First-principles data

Within HSE06 hybrid DFT, ThPo2Br2(001) (C2/m) (13.5-Å-thick slab) (remark: doubtful: the gap is so narrow that the bands may be crossed or inverted) is found to have a calculated band gap of 0.04 eV.
Measurements on CuInS0.5Se1.5 (alloy, I-42d) find a band gap of 1.0 eV (film, spray pyrolysis). In2Cu2Se3S (C2) was studied in PBE0-1/3, where its calculated band gap equals 2.28 eV.
Within HSEsol+SOC, a (100)-cut slab of AlZn2CaSi (approximately 12 Å in thickness, {100}-oriented in the parent tetragonal frame, barium in place of the outermost calcium) is found to have a calculated band gap of 0.00 eV.
Within DFT-LDA, ScIn2Te4 (C2/m) is found to have a calculated band gap of 0.00 eV.
Within HSE06 hybrid DFT, MgPb4Se4S (I4) is found to have a calculated band gap of 1.42 eV.
The (11-20) surface of In2GaPSb2 (P3m1) (8.7 Å film) was studied in HSEsol, where its calculated band gap equals 1.35 eV.
The (100) surface of MgZn2Te3 (I-4m2) (8.7 Å film) was studied in HISS, where its calculated band gap equals 3.17 eV.
CoMnO4(110) (Imma) (6.0-Å-thick slab) was studied in HISS, where its calculated band gap equals 1.93 eV.
Within r2SCAN meta-GGA, CuZr2Hf(110) (P4/mmm) (8.9-Å-thick slab) is found to have a calculated band gap of 0.00 eV.
Within HSE06 hybrid DFT, the (101) surface of Zn2GeTe4 (I-42m) (21.3 Å film) is found to have a calculated band gap of 1.53 eV.
ordered Sn0.5Si0.5O2(010) (Cmmm) (12.9-Å-thick slab) was studied in HSE06@PBE, where its calculated band gap equals 3.41 eV.
Hf8Co4SnSb3 (Cm) was studied in HSEsol, where its calculated band gap equals 0.00 eV.
Measurements on bulk HfO2 (phase not stated) find a band gap of 5.5 eV (approximate). The (100) surface of HfO2 (P42/nmc) (7.1 Å film) was studied in DFT (PBEsol) (remark: doubtful: the cells may differ in a second way, such as a distortion that only some of them made, so their differences needn't come from the stated change), where its calculated band gap equals 3.76 eV.
Au2Pd2V (I4/mmm) was studied in HSE06 hybrid DFT, where its calculated band gap equals 0.00 eV.
Within HSE06 hybrid DFT, InAl5Sb6 (P31m) is found to have a calculated band gap of 1.47 eV.
AlCo2Si(110) (Fm-3m) (3.9-Å-thick slab) was studied in HSE06 hybrid DFT, where its calculated band gap equals 0.00 eV.